compound & space group & system & theory & remark & result \\
\hline
GdNiO3 & R-3c & - & TM & - & spin polarization P close to the Fermi level 17.20 %; highest spin magnetic moment among all atomic sites 6.759 μB \\
Co7 Mo2 Nb3 W1 & R3m & Ag_Mo (8-fold site), 1 of 8 replaced & DFT (r2SCAN) & - & spin polarization P close to the Fermi level -20.54 %; highest spin magnetic moment among all atomic sites 1.749 μB \\
Fe1 Ni5 Pd1 Pt1 & Amm2 & - & DFT (r2SCAN) & doubtful: the average over energy may be far from the value at the Fermi level itself, and can even change the other way & spin polarization P close to the Fermi level -67.91 % \\
C1 Fe1 La2 Zn1 & P4/mmm & Cd_Zn, 1 of 6 replaced & DFT (r2SCAN) & - & spin polarization P close to the Fermi level -11.72 %; net spin magnetic moment per cell 4.942 μB; highest spin magnetic moment among all atomic sites 1.679 μB \\